Simulation summary

When VRu2Ir (P1) is calculated with r2SCAN, the optical absorption per unit volume of a small spherical particle in water between 400 and 700 nm is 5.8 μm²/μm³ and the optical absorption per unit volume of a small spherical particle in water between 700 and 1350 nm is 2.5 μm²/μm³. When tetragonal SrYAg₂ (P4/mmm) is calculated with r2SCAN, the optical absorption per unit volume of a small spherical particle in water between 400 and 700 nm is 33 μm²/μm³ and the optical absorption per unit volume of a small spherical particle in water between 700 and 1350 nm is 9.1 μm²/μm³. We ran r2SCAN on hexagonal SrRh₆As₄ (P6̄m2) and found that its optical absorption per unit volume of a small spherical particle in water between 400 and 700 nm is 13 μm²/μm³ and its optical absorption per unit volume of a small spherical particle in water between 700 and 1350 nm is 4.8 μm²/μm³. We ran r2SCAN on orthorhombic Cu₃Au₂Zn₃ (Pmmm) and found that its optical absorption per unit volume of a small spherical particle in water between 400 and 700 nm is 22 μm²/μm³ and its optical absorption per unit volume of a small spherical particle in water between 700 and 1350 nm is 0.80 μm²/μm³. We ran r2SCAN on orthorhombic Y₂Pt₄Ga₃ (Cmce) and found that its optical absorption per unit volume of a small spherical particle in water between 400 and 700 nm is 18 μm²/μm³ and its optical absorption per unit volume of a small spherical particle in water between 700 and 1350 nm is 5.6 μm²/μm³. When Ca3In2Sn3 (Cmcm) is calculated with r2SCAN, the optical absorption per unit volume of a small spherical particle in water between 400 and 700 nm is 13 μm²/μm³ and the optical absorption per unit volume of a small spherical particle in water between 700 and 1350 nm is 4.7 μm²/μm³. We ran r2SCAN on tetragonal Ni₂PtZn (I4/mmm) and found that its optical absorption per unit volume of a small spherical particle in water between 400 and 700 nm is 17 μm²/μm³ and its optical absorption per unit volume of a small spherical particle in water between 700 and 1350 nm is 3.6 μm²/μm³. We ran r2SCAN on cubic Ca₂MgSn (Fm3̄m) and found that its optical absorption per unit volume of a small spherical particle in water between 400 and 700 nm is 15 μm²/μm³ and its optical absorption per unit volume of a small spherical particle in water between 700 and 1350 nm is 7.0 μm²/μm³. When orthorhombic Ca₃Ag₂Au₂ (Cmmm) is calculated with r2SCAN, the optical absorption per unit volume of a small spherical particle in water between 400 and 700 nm is 38 μm²/μm³ and the optical absorption per unit volume of a small spherical particle in water between 700 and 1350 nm is 7.2 μm²/μm³. We ran r2SCAN on tetragonal BaAg₂GaGe (P4/nmm) and found that its optical absorption per unit volume of a small spherical particle in water between 400 and 700 nm is 31 μm²/μm³ and its optical absorption per unit volume of a small spherical particle in water between 700 and 1350 nm is 5.5 μm²/μm³. We ran r2SCAN on Ti5Ge3C (P63/mcm) and found that its optical absorption per unit volume of a small spherical particle in water between 400 and 700 nm is 12 μm²/μm³ and its optical absorption per unit volume of a small spherical particle in water between 700 and 1350 nm is 4.7 μm²/μm³. We ran r2SCAN on tetragonal Mg₂ZrIn₅ (I4/mmm) and found that its optical absorption per unit volume of a small spherical particle in water between 400 and 700 nm is 11 μm²/μm³ and its optical absorption per unit volume of a small spherical particle in water between 700 and 1350 nm is 3.3 μm²/μm³.